According to PBE0-D3(BJ)/SMD//B3LYP-D4, the aqueous cleavage of the Si-C bond of Si(OH)3-C2H5 (a cluster model of a low-k film, as made or after a plasma) by HF2⁻ (3 further explicit waters, etchant at 1 mol/L, associative path) (remark: this method missed its lab check; the change with temperature is unreliable) has a log10(k_Eyring/s⁻¹) per bond at 80 °C with 1 mol/L etchant of -12.5.

At the PBE0-D3(BJ)/SMD//B3LYP-D4 level, cleavage of B-O in B(OH)F-OSi(OH)3 (cluster model for borosilicate glass) by HF2⁻/NH4⁺ in aqueous media (1 M pre-complexed etchant, +3 explicit H2O, associative route) (remark: this method missed its lab check; the change with temperature is unreliable; rough, as its top isn't a saddle) shows a base-10 logarithm of the per-bond Eyring rate in s⁻¹ at 80 °C and a pre-associated etchant concentration of 1 mol L⁻¹ of 5.6.

According to PBE0-D3(BJ)/SMD//B3LYP-D4, NH4⁺-assisted Si–Ge cleavage by aqueous HF2⁻ in the SiH(OH)2-GeH3 model of SiGe (1 M pre-complexed etchant, +3 explicit H2O, associative route) (remark: this method missed its lab check; the change with temperature is unreliable; ωB97M-V's barriers for Ge and SiGe are far above those from measured etch rates) has a base-10 logarithm of the per-bond Eyring rate in s⁻¹ at 80 °C and a pre-associated etchant concentration of 1 mol L⁻¹ of 3.5.

At the ωB97M-V/C-PCM//B3LYP-D4 level, HF attack on a Si(OH)3-OSi(OH)3 cluster representing SiO2 with Si–O bond rupture in aqueous medium (6 additional explicit water molecules, 1 M etchant, associative mechanism) (remark: this method missed its lab check; the change with temperature is unreliable) shows a log10(k_Eyring/s⁻¹) per bond at 80 °C with 1 mol/L etchant of 2.6.

According to LC-ωPBE-D3(BJ)/SMD//B3LYP-D4, the aqueous cleavage of the Ge-Ge bond of GeH(OH)2-GeH3 (a cluster model of germanium) by HF2⁻ with NH4⁺ (3 further explicit waters, etchant at 1 mol/L, its parts already together, associative path) (remark: this method missed its lab check; the change with temperature is unreliable; ωB97M-V's barriers for Ge and SiGe are far above those from measured etch rates) has a base-10 logarithm of the per-bond Eyring rate in s⁻¹ at 80 °C and a pre-associated etchant concentration of 1 mol L⁻¹ of -11.2.

At the ωB97M-V/C-PCM//B3LYP-D4 level, the aqueous cleavage of the Si-O bond of SiF-O at a corner of the prism Si6O9, on the edge between its two triangles, whose other corners bear H (a cluster model of SiO2) by OH⁻ (3 additional explicit water molecules, 1 M etchant, associative mechanism) (remark: this method missed its lab check; the change with temperature is unreliable) shows a log10(k_Eyring/s⁻¹) per bond at 80 °C with 1 mol/L etchant of 4.2.

At the LC-ωPBE-D3(BJ)/SMD//B3LYP-D4 level, the aqueous cleavage of the Si-O bond of Si(OH)3-OPO(OH)2 (a cluster model of phosphosilicate glass) by HF with HCl (1 M pre-complexed etchant, +3 explicit H2O, associative route) (remark: this method missed its lab check; the change with temperature is unreliable) shows a base-10 logarithm of the per-bond Eyring rate in s⁻¹ at 80 °C and a pre-associated etchant concentration of 1 mol L⁻¹ of 6.1.

At the ωB97M-V/C-PCM//B3LYP-D4 level, Si–O scission in SiO2 by NH2OH(aq) (attacking atom: O, cluster model: Si(OSiH3)2F-OSiH3) (3 additional explicit water molecules, 1 M etchant, associative mechanism) (remark: this method missed its lab check; the change with temperature is unreliable) shows a log10(k_Eyring/s⁻¹) per bond at 80 °C with 1 mol/L etchant of -1.1.

According to r2SCAN-D4/SMD//B3LYP-D4, Si–O bond scission of Si(OH)2–O by H3PO4 together with the H3O⁺ cation in water, cyclic Si(OH)2O(SiH2O)2 (cluster model for strained SiO2) (1 M pre-complexed etchant, +3 explicit H2O, associative route) (remark: this method missed its lab check; the change with temperature is unreliable) has a base-10 logarithm of the per-bond Eyring rate in s⁻¹ at 80 °C and a pre-associated etchant concentration of 1 mol L⁻¹ of 1.6 and a base-10 logarithm of the per-bond Eyring rate in s⁻¹ at 160 °C and a pre-associated etchant concentration of 1 mol L⁻¹ of 1.7.

At the ωB97M-V/SMD//B3LYP-D4 level, aqueous HF etching of the Hf–O bond of Hf(OH)3-OY(OH)2(H2O) (cluster model of doped/mixed HfO2) (3 additional explicit waters, etchant concentration 1 mol/L, via initial coordination of the entering group to the metal) (remark: this method missed its lab check; a structure keeps a stray imaginary mode; the metal has fewer neighbors than in many solids, so may react far more easily than its film; the metal may hold too few waters; ωB97M-V's barriers on metals are below measured ones; forms with a further bridge, which can be much lower, were left out) shows a log10(k_Eyring/s⁻¹) per bond at 25 °C with 1 mol/L etchant of 2.8.

According to ωB97M-V/C-PCM//B3LYP-D4, H3PO4 attack on a Si(OSiH3)(OH)2-OSiH3 cluster representing SiO2 with Si–O bond rupture in aqueous medium (1 extra explicit H2O, etchant concentration 1 mol/L, stepwise via adduct) (remark: this method missed its lab check; the change with temperature is unreliable) has a log10(k_Eyring/s⁻¹) per bond at 80 °C with 1 mol/L etchant of -1.2 and a log10(k_Eyring/s⁻¹) per bond at 160 °C with 1 mol/L etchant of -0.7.

According to PBE0-D3(BJ)/SMD//B3LYP-D4, the aqueous cleavage of the Si-N bond of Si(OSi(OH)3)(OH)2-NHSiH3 (a cluster model of nitride with silica on it) by water (helped by NH3) (3 further explicit waters, etchant at 1 mol/L, associative path) (remark: this method missed its lab check; the change with temperature is unreliable; ωB97M-V's Si-N barriers are far below those from measured etch rates) has a log10(k_Eyring/s⁻¹) per bond at 80 °C with 1 mol/L etchant of 3.5.

According to ωB97M-V/C-PCM//B3LYP-D4, the aqueous cleavage of the Si-C bond of SiF3-C6H5 (a cluster model of a low-k film, as made or after a plasma) by water (3 further explicit waters, in pure water, associative path) (remark: this method missed its lab check; the change with temperature is unreliable) has a log10(k_Eyring/s⁻¹) per bond at 80 °C in pure water of -7.4 and a log10(k_Eyring/s⁻¹) per bond at 160 °C in pure water of -5.2.

At the ωB97M-V/C-PCM//B3LYP-D4 level, the Si–H bond of the cluster SiH(NH2)2–H (hydrogen-rich nitride/polysilazane model) oxidized by aqueous H2O2 (3 extra explicit H2O, [etchant] = 1 M, multistep oxidation pathway) (remark: this method missed its lab check; the change with temperature is unreliable) shows a log10(k_Eyring/s⁻¹) per bond at 80 °C with 1 mol/L etchant of 0.9.

At the PBE0-D3(BJ)/SMD//B3LYP-D4 level, H3PO4 attack on a Si(OH)3-N(CH3)SiH3 cluster representing SiCN with Si–N bond rupture in aqueous medium (3 additional explicit water molecules, 1 M etchant, associative mechanism) (remark: this method missed its lab check; the change with temperature is unreliable; ωB97M-V's Si-N barriers are far below those from measured etch rates) shows a log10(k_Eyring/s⁻¹) per bond at 80 °C with 1 mol/L etchant of 6.4 and a log10(k_Eyring/s⁻¹) per bond at 160 °C with 1 mol/L etchant of 5.5.

According to r2SCAN-D4/SMD//B3LYP-D4, the aqueous cleavage of the Si-Si bond of SiH(OSiH3)2-SiH3 (a cluster model of silicon's native oxide) by F⁻ with NH4⁺ (3 further explicit waters, etchant at 1 mol/L, its parts already together, associative path) (remark: this method missed its lab check; the change with temperature is unreliable; B3LYP-D4 and ωB97M-V disagree, so the saddle may be misplaced) has a base-10 logarithm of the per-bond Eyring rate in s⁻¹ at 80 °C and a pre-associated etchant concentration of 1 mol L⁻¹ of 2.4.